formula & case & functional & isotropic ¹³C hyperfine coupling a [MHz] & axial ¹³C hyperfine coupling b (A∥ = a + 2b) [MHz] & net spin on the atom (in its Voronoi cell) [electrons] \\
\hline
4H-carborundum & (Cl_C + V_C) complex, 4H polytype, charge +2, spin 1/2, on the quasi-cubic site of C and the quasi-cubic site of C, about C1 symmetry, nucleus: C with 4 Si at 1.87 to 1.89 Å, 1.87 Å from the atom with the most spin, mean of 2 alike & DD-PBE0 on HSE06 geometries & 25.5 & 5.13 & 0.053 \\